Computed values

With LDA, we obtain for BaLaZr2O6 (#225) an average volume per atom of 14.0 A^3/atom.

With MACE-MPA-0 (machine-learned potential), we obtain for ordered Sn0.3125Ge0.4375Si0.25 (#156) an average volume per atom of 26.0 A^3/atom.

With PBE+D3(BJ), we obtain for TiMo2PtS8 (#156) ((0001) in-plane biaxial strain of -2%) an average volume per atom of 17.2 A^3/atom.

Calculations on ordered Mg0.5Cd0.5Se (#160) ((10-10) in-plane biaxial strain of +1%) with r2SCAN yield an average volume per atom of 27.8 A^3/atom.